r2SCAN+rVV10 run on clean AlAs(001)-c(4×4)β, neutral Ga atom on Al's site, 1.28 nm² cell finished: avg. Ga-host bond length (Ga in atomic layer 3) = 2.41 Å, mean host–Ga bond length, layer 5 = 2.45 Å, mean length of the Ga atom's bonds to the host (in the seventh atomic layer) = 2.46 Å, mean host–Ga bond length for substitutional Ga in the ninth atomic layer = 2.46 Å